Simulation summary

Cl on the Si site at the Pnma NiSi(010)/Ta-terminated WC-type TaN(0001) coincidence interface, one solute atom per 1.42 nm², matched at 5:19 surface cells, rotated by 7.4°, TaN strained by 3.5% and -3%
functional: r²SCAN
remark: not checked against measurements; an idealized interface, with no sites tried inside the TaN; the host has moments that may be an artifact; the conductor would break within itself first
free-surface segregation energy from a substitutional site in bulk NiSi (negative if bound), solute on the NiSi fracture surface: -4.35 eV